First-principles data

| Crystal | Symmetry | Case | Theory | Remark | Result |
|---|---|---|---|---|---|
| Sn2Pb2SSe3 | R3m | - | AM05 | - | calculated lowest direct band-gap energy E$_{dir}$ 0.259 eV |
| MgCu$_{2}$Ga | P4/mmm | - | r2SCAN meta-GGA | - | DOS near E$_{F}$ (about ±0.2 eV) 0.256 states/eV per atom; mean Fermi velocity ⟨v$_{F}$⟩ 11.14 10⁵ m/s |
| InBiS$_{2}$ | R3m | - | r2SCAN meta-GGA | without LO-TO splitting | highest Γ-point phonon frequency 245 cm⁻¹ |
| BrF5 | Cmc21 | at 4.5 GPa | rVV10 | without LO-TO splitting | highest Γ-point phonon frequency 637 cm⁻¹ |
| LaPdZnGe$_{2}$ | I$\bar{4}$m2 | +2% biaxial strain parallel to (110), zero out-of-plane strain | HSE06 hybrid DFT | - | calculated energy band gap 0.00 eV |
| RbLi5O6 | Imm2 | - | DFT (PBEsol) | - | volume 11.3 Å³/atom |
| Ba$_{3}$Sc$_{2}$WO$_{9}$ | P$\bar{3}$m1 | - | r²SCAN+D3(BJ) | - | effective mass of electrons 0.82 m0 |
| TaRuFeZn | Imm2 | - | DFT (PBEsol) | - | lattice parameter along the a axis 4.240 Å; cell length b 4.241 Å; cell length c 5.994 Å; ρ$_{calc}$ 12.42 g/cm³; mean NN distance 2.596 Å; mean Ru–neighbor distance (8 nearest neighbors) 2.596 Å |